## half-Heusler ThNiSn, element: Ni
r²SCAN, harmonic results
1D u<sub>rms</sub>(Ni) at 298 K (r2SCAN): 0.095 angstrom